First-principles data

When BaRuIrAs2 (barium ruthenium iridium arsenide) [I-4m2, tetragonal] is calculated with GGA-PBEsol, the volume is 20.9 Å³/atom.
When LaYSb (lanthanum yttrium antimonide) [P4/nmm, tetragonal] is calculated with HSE, the volume is 31.2 Å³/atom.